DFT results

At the DFT-PBEsol level, GaNbO4 [I41md] shows a K0 of 212 GPa.

At the hybrid DFT (HSE06) level, Al2YS3 [P-3m1] shows a K0 of 86 GPa.

According to DFT (LDA), MgGeTe2 [P63mc] has a K0 of 35 GPa.

At the DFT (r2SCAN) level, Al2NbCu [P4/mmm] shows a K0 of 148 GPa.